DFT results

Formula	Space group	Case	Theory	Remark	Result
wurtzite AlN	P63mc	Sn on Al's site, net spin 1 μB at charge 0 and 0 μB at charge -1	HSE	one charge is never the lowest (negative U)	ΔQ (0/-1) 3.56 amu^½ Å; ΔR_max between charge states 0 and -1 0.61 Å
bare NiAl(110)	-	reaction Hf(NMe2)4 → C8H23HfN4* + H* (by C-H scission; Hf(NMe2)4 = tetrakis(dimethylamido)hafnium) at a full inhibitor layer of aniline (bound by aniline → C6H6N* + ½ H2; 4.3 per nm²), less one molecule per cell,, 0.92 nm² cell	optB88-vdW//r²SCAN+rVV10	not checked against measurements	transition-state energy referenced to the reactants at infinite separation 0.43 eV; transition-state destabilization by the inhibitor (positive if raised), inhibited minus uninhibited surface at their respective best sites 1.66 eV